Computed values

TaNbCSe2 (C2/m, monoclinic) by rVV10 → density of states within about 0.4 eV of the Fermi level 0.246 states/eV per atom, shear modulus (Hill average) 36.42 GPa, Young's modulus (Hill average) 92.62 GPa, highest zone-centre vibration of the computed cell 582.1 cm⁻¹, energy of mixing from Nb2CSe2 and Ta2CSe2 in the R-3m structure -2.001 meV/atom, Poisson's ratio (Hill average) 0.272
Sc6As2PS3 (C2/m) by OFR2 → density of states within about 0.4 eV of the Fermi level 0.393 states/eV per atom
312 MAX phase Ti3C2Ge, +1.6% biaxial strain in the (0001) plane, other dimensions held by HISS+SOC → density of states within about 0.4 eV of the Fermi level 0.260 states/eV per atom
CrAl2ScN (P4/mmm, tetragonal), on the lattice of CrFe2ScN by GGA-PBEsol → density of states within about 0.4 eV of the Fermi level 0.635 states/eV per atom, highest zone-centre vibration of the computed cell 759.2 cm⁻¹, largest spin moment on one atom 0.000 μB
Mn2AlIn3 (Fmmm) by r²SCAN → density of states within about 0.4 eV of the Fermi level 0.504 states/eV per atom, spin polarisation near the Fermi level -17.07 %, highest zone-centre vibration of the computed cell 284.1 cm⁻¹, largest spin moment on one atom 3.517 μB
TiNb2N3 (P63mc, hexagonal) by TM → density of states within about 0.4 eV of the Fermi level 0.596 states/eV per atom
ZrTi3Si4 (Cm, monoclinic) by r²SCAN → density of states within about 0.4 eV of the Fermi level 0.422 states/eV per atom, highest zone-centre vibration of the computed cell 467.6 cm⁻¹, energy of mixing from ZrSi and TiSi in the Cmcm structure 35.45 meV/atom
Ca3In6Bi2Sb (C2/m, monoclinic) by r²SCAN → density of states within about 0.4 eV of the Fermi level 0.406 states/eV per atom, energy of mixing from CaIn2Bi and CaIn2Sb in the P4/mmm structure 0.386 meV/atom
SrSi2 (P-3m1) by WC → density of states within about 0.4 eV of the Fermi level 0.234 states/eV per atom
ZrTiZnN (P2/m, monoclinic) by r2SCAN+rVV10 → density of states within about 0.4 eV of the Fermi level 0.502 states/eV per atom, energy of mixing from Ti2ZnN and Zr2ZnN in the R-3m structure 62.62 meV/atom
PtCu2Al (P4/mmm) by r2SCAN+SOC → density of states within about 0.4 eV of the Fermi level 0.345 states/eV per atom
W3Pt6Co2Cu (Cmmm, orthorhombic) by r²SCAN → density of states within about 0.4 eV of the Fermi level 0.597 states/eV per atom, spin polarisation near the Fermi level -27.02 %, highest zone-centre vibration of the computed cell 235.7 cm⁻¹, largest spin moment on one atom 2.096 μB, energy of mixing from WPt2Cu and WPt2Co in the P4/mmm structure -1.167 meV/atom